First-principles data

Task: estimate the r2SCAN meta-GGA result for Pu6P5Cl (C2/m).
Answer: Cl 3p PDOS per atom integrated over occupied states 5.1 and chlorine 3p band centre (filled states only, Fermi level at zero) -6.77 eV

Q: What does r2SCAN+U give for MnSrO3 (C2/c)?
A: The Mn 3d PDOS per atom integrated over occupied states is 4.8, the centre of gravity of the occupied Mn 3d states with respect to the top of the valence band is -3.52 eV, the O 2p PDOS per atom integrated over occupied states is 5.0 and the centre of gravity of the occupied O 2p states with respect to the top of the valence band is -2.16 eV.

Q: What does r2SCAN meta-GGA give for AuCoGe2 (R-3m)?
A: The Ge 4p PDOS per atom integrated over occupied states is 2.7 and the germanium 4p band centre (filled states only, Fermi level at zero) is -3.86 eV.

Task: estimate the r2SCAN meta-GGA result for Sc3Mn2Ga6 (Pnma).
Answer: Sc 3d PDOS per atom integrated over occupied states 1.9, scandium 3d band centre (filled states only, Fermi level at zero) -1.83 eV, Mn 3d PDOS per atom integrated over occupied states 5.7, manganese 3d band centre (filled states only, Fermi level at zero) -2.72 eV, Ga 4s PDOS per atom integrated over occupied states 1.1 and gallium 4s band centre (filled states only, Fermi level at zero) -6.84 eV

Task: estimate the r2SCAN meta-GGA result for PtNi2 (Pm).
Answer: Ni 3d PDOS per atom integrated over occupied states 8.8, nickel 3d band centre (filled states only, Fermi level at zero) -2.18 eV, Pt 5d PDOS per atom integrated over occupied states 9.0 and platinum 5d band centre (filled states only, Fermi level at zero) -3.93 eV

Q: What does r2SCAN+rVV10 give for FrSiS3 (Cc)?
A: The Si 3p PDOS per atom integrated over occupied states is 2.2, the S 3p PDOS per atom integrated over occupied states is 4.6 and the centre of gravity of the occupied S 3p states with respect to the top of the valence band is -2.20 eV.

Task: estimate the r2SCAN meta-GGA result for ZnRh5Hf6 (Immm).
Answer: Hf 5d PDOS per atom integrated over occupied states 2.9, hafnium 5d band centre (filled states only, Fermi level at zero) -2.98 eV, Rh 4d PDOS per atom integrated over occupied states 8.3, rhodium 4d band centre (filled states only, Fermi level at zero) -3.32 eV, Zn 3d PDOS per atom integrated over occupied states 9.9 and zinc 3d band centre (filled states only, Fermi level at zero) -7.68 eV

Q: What does r2SCAN meta-GGA give for WLu2O6 (P2/c)?
A: The O 2p PDOS per atom integrated over occupied states is 4.9 and the centre of gravity of the occupied O 2p states with respect to the top of the valence band is -2.32 eV.

Task: estimate the r2SCAN meta-GGA result for SnAgRh2 (Fm-3m).
Answer: Sn 5p PDOS per atom integrated over occupied states 2.6 and tin 5p band centre (filled states only, Fermi level at zero) -3.96 eV

Task: estimate the r2SCAN meta-GGA result for Eu2O2(CN2) (P-3m1).
Answer: O 2p PDOS per atom integrated over occupied states 4.8, oxygen 2p band centre (filled states only, Fermi level at zero) -2.44 eV, N 2p PDOS per atom integrated over occupied states 3.9 and nitrogen 2p band centre (filled states only, Fermi level at zero) -3.39 eV

Task: estimate the r2SCAN+rVV10 result for CsK2AcI6 (R3).
Answer: Cs 5p PDOS per atom integrated over occupied states 6.0, centre of gravity of the occupied Cs 5p states with respect to the top of the valence band -6.96 eV, K 3p PDOS per atom integrated over occupied states 6.0, centre of gravity of the occupied K 3p states with respect to the top of the valence band -12.31 eV, Ac 6d PDOS per atom integrated over occupied states 1.7 and Ac 5f PDOS per atom integrated over occupied states 0.5

Q: What does r2SCAN meta-GGA give for In3NiSc12 (P4/mmm)?
A: The Sc 3d PDOS per atom integrated over occupied states is 1.9, the scandium 3d band centre (filled states only, Fermi level at zero) is -1.11 eV, the Ni 3d PDOS per atom integrated over occupied states is 8.8, the nickel 3d band centre (filled states only, Fermi level at zero) is -1.77 eV, the In 5s PDOS per atom integrated over occupied states is 1.3 and the indium 5s band centre (filled states only, Fermi level at zero) is -5.83 eV.

Task: estimate the r2SCAN+rVV10 result for PdRbCsCl4 (Pmmm).
Answer: Cl 3p PDOS per atom integrated over occupied states 5.6 and centre of gravity of the occupied Cl 3p states with respect to the top of the valence band -2.10 eV

Q: What does r2SCAN+rVV10 give for PaPb2K3S6 (C2/m)?
A: The K 3p PDOS per atom integrated over occupied states is 6.0, the centre of gravity of the occupied K 3p states with respect to the top of the valence band is -13.13 eV, the Pb 6s PDOS per atom integrated over occupied states is 1.9, the centre of gravity of the occupied Pb 6s states with respect to the top of the valence band is -6.30 eV, the Pb 6p PDOS per atom integrated over occupied states is 1.5 and the Pa 6d PDOS per atom integrated over occupied states is 2.7.

Task: estimate the r2SCAN+U result for Li4PdPuO6 (C2).
Answer: Pd 4d PDOS per atom integrated over occupied states 8.0, centre of gravity of the occupied Pd 4d states with respect to the top of the valence band -4.51 eV, Pu 6d PDOS per atom integrated over occupied states 1.5, centre of gravity of the occupied Pu 6d states with respect to the top of the valence band -4.22 eV, Pu 5f PDOS per atom integrated over occupied states 4.9 and centre of gravity of the occupied Pu 5f states with respect to the top of the valence band -1.04 eV

Q: What does r2SCAN+rVV10 give for TaKH2Cl8 (P-1)?
A: The K 3p PDOS per atom integrated over occupied states is 6.0, the centre of gravity of the occupied K 3p states with respect to the top of the valence band is -11.39 eV, the Ta 5d PDOS per atom integrated over occupied states is 3.2, the H 1s PDOS per atom integrated over occupied states is 0.4, the centre of gravity of the occupied H 1s states with respect to the top of the valence band is -4.86 eV and the Cl 3p PDOS per atom integrated over occupied states is 5.4.

Q: What does r2SCAN+rVV10 give for IrAsS4 (C2/m)?
A: The Ir 5d PDOS per atom integrated over occupied states is 7.5, the centre of gravity of the occupied Ir 5d states with respect to the top of the valence band is -3.07 eV, the As 4s PDOS per atom integrated over occupied states is 1.6, the centre of gravity of the occupied As 4s states with respect to the top of the valence band is -11.87 eV, the As 4p PDOS per atom integrated over occupied states is 2.7 and the S 3p PDOS per atom integrated over occupied states is 4.4.

Q: What does r2SCAN meta-GGA give for GaRu5Zr2Si2 (P4/mbm)?
A: The Ga 4p PDOS per atom integrated over occupied states is 2.2, the gallium 4p band centre (filled states only, Fermi level at zero) is -3.15 eV, the Si 3p PDOS per atom integrated over occupied states is 2.6 and the silicon 3p band centre (filled states only, Fermi level at zero) is -4.52 eV.

Q: What does r2SCAN meta-GGA give for CoFeY2Si4 (Amm2)?
A: The Y 4d PDOS per atom integrated over occupied states is 2.2, the yttrium 4d band centre (filled states only, Fermi level at zero) is -2.86 eV, the Fe 3d PDOS per atom integrated over occupied states is 7.0, the iron 3d band centre (filled states only, Fermi level at zero) is -2.13 eV, the Co 3d PDOS per atom integrated over occupied states is 8.1 and the cobalt 3d band centre (filled states only, Fermi level at zero) is -1.81 eV.

Task: estimate the r2SCAN meta-GGA result for K3NpV2S6 (C2/m).
Answer: K 3p PDOS per atom integrated over occupied states 6.0, potassium 3p band centre (filled states only, Fermi level at zero) -14.49 eV, Np 6d PDOS per atom integrated over occupied states 2.3, Np 5f PDOS per atom integrated over occupied states 4.0, neptunium 5f band centre (filled states only, Fermi level at zero) -1.11 eV and V 3d PDOS per atom integrated over occupied states 3.6

Task: estimate the r2SCAN+U result for Co2Fe3SbP6O24 (P1).
Answer: Sb 5p PDOS per atom integrated over occupied states 1.1, centre of gravity of the occupied Sb 5p states with respect to the top of the valence band -7.27 eV, P 3p PDOS per atom integrated over occupied states 1.0, centre of gravity of the occupied P 3p states with respect to the top of the valence band -5.36 eV, O 2p PDOS per atom integrated over occupied states 5.1 and centre of gravity of the occupied O 2p states with respect to the top of the valence band -3.16 eV

Q: What does r2SCAN meta-GGA give for Ru2CaSrO8 (P-3m1)?
A: The Ru 4d PDOS per atom integrated over occupied states is 5.4, the centre of gravity of the occupied Ru 4d states with respect to the top of the valence band is -5.80 eV, the O 2p PDOS per atom integrated over occupied states is 4.8 and the centre of gravity of the occupied O 2p states with respect to the top of the valence band is -3.87 eV.

Task: estimate the r2SCAN meta-GGA result for Al3AuRh2 (P4/mmm).
Answer: Rh 4d PDOS per atom integrated over occupied states 8.5, rhodium 4d band centre (filled states only, Fermi level at zero) -3.43 eV, Au 5d PDOS per atom integrated over occupied states 9.6, gold 5d band centre (filled states only, Fermi level at zero) -5.96 eV, Al 3p PDOS per atom integrated over occupied states 2.2 and aluminum 3p band centre (filled states only, Fermi level at zero) -4.87 eV

Q: What does r2SCAN meta-GGA give for NiCo6P4 (P-6m2)?
A: The Co 3d PDOS per atom integrated over occupied states is 8.0, the cobalt 3d band centre (filled states only, Fermi level at zero) is -2.10 eV, the Ni 3d PDOS per atom integrated over occupied states is 8.9, the nickel 3d band centre (filled states only, Fermi level at zero) is -1.47 eV, the P 3p PDOS per atom integrated over occupied states is 3.7 and the phosphorus 3p band centre (filled states only, Fermi level at zero) is -5.46 eV.

Task: estimate the r2SCAN meta-GGA result for Cu2SiTe2Se (Cmc21).
Answer: Cu 3d PDOS per atom integrated over occupied states 9.8, centre of gravity of the occupied Cu 3d states with respect to the top of the valence band -2.39 eV, Si 3p PDOS per atom integrated over occupied states 2.4, Te 5s PDOS per atom integrated over occupied states 1.8, centre of gravity of the occupied Te 5s states with respect to the top of the valence band -11.82 eV and Te 5p PDOS per atom integrated over occupied states 4.5

Task: estimate the r2SCAN meta-GGA result for CrNa2Se3 (C2/m).
Answer: Cr 3d PDOS per atom integrated over occupied states 4.7, chromium 3d band centre (filled states only, Fermi level at zero) -1.89 eV, Se 4p PDOS per atom integrated over occupied states 4.8 and selenium 4p band centre (filled states only, Fermi level at zero) -2.01 eV

Q: What does r2SCAN+U+rVV10 give for Fe2AgKI8 (P-3)?
A: The I 5p PDOS per atom integrated over occupied states is 5.4 and the centre of gravity of the occupied I 5p states with respect to the top of the valence band is -1.83 eV.

Q: What does r2SCAN+rVV10 give for C8H8F6N2O4S2 (Cc)?
A: The N 2p PDOS per atom integrated over occupied states is 3.0, the centre of gravity of the occupied N 2p states with respect to the top of the valence band is -5.57 eV, the S 3p PDOS per atom integrated over occupied states is 1.7, the centre of gravity of the occupied S 3p states with respect to the top of the valence band is -6.83 eV, the F 2p PDOS per atom integrated over occupied states is 5.1 and the centre of gravity of the occupied F 2p states with respect to the top of the valence band is -6.03 eV.

Q: What does r2SCAN+rVV10 give for Cm(NO3)(OH)2 (P21)?
A: The number of electrons in occupied 6d states per curium atom is 1.1, the occupied Cm 6d band center relative to the VBM is -3.68 eV, the number of electrons in occupied 5f states per curium atom is 7.1, the occupied Cm 5f band center relative to the VBM is -0.62 eV, the N 2p PDOS per atom integrated over occupied states is 1.8 and the centre of gravity of the occupied N 2p states with respect to the top of the valence band is -8.53 eV.

Q: What does r2SCAN meta-GGA give for PdBa2Ge3 (Fmmm)?
A: The Ba 5p PDOS per atom integrated over occupied states is 6.0, the barium 5p band centre (filled states only, Fermi level at zero) is -13.51 eV, the Pd 4d PDOS per atom integrated over occupied states is 9.5, the palladium 4d band centre (filled states only, Fermi level at zero) is -2.81 eV, the Ge 4s PDOS per atom integrated over occupied states is 1.5 and the germanium 4s band centre (filled states only, Fermi level at zero) is -8.26 eV.

Q: What does r2SCAN meta-GGA give for Pd2RhV2 (I4/mmm)?
A: The V 3d PDOS per atom integrated over occupied states is 3.8, the vanadium 3d band centre (filled states only, Fermi level at zero) is -1.83 eV, the Rh 4d PDOS per atom integrated over occupied states is 8.2, the rhodium 4d band centre (filled states only, Fermi level at zero) is -3.29 eV, the Pd 4d PDOS per atom integrated over occupied states is 9.3 and the palladium 4d band centre (filled states only, Fermi level at zero) is -3.26 eV.

Q: What does r2SCAN+U give for Fe3Nb(PO4)6 (R3)?
A: The O 2p PDOS per atom integrated over occupied states is 5.0 and the oxygen 2p band centre (filled states only, Fermi level at zero) is -2.90 eV.